| Compound | Symmetry | Functional | ΔH<sub>f</sub> [eV atom⁻¹] |
|---|---|---|---|
| Cs2HfI6 | Fm-3m | r2SCAN+rVV10 | -1.46 |
| CoIn<sub>3</sub> | P4<sub>2</sub>/mnm | r2SCAN+rVV10 | -0.02 |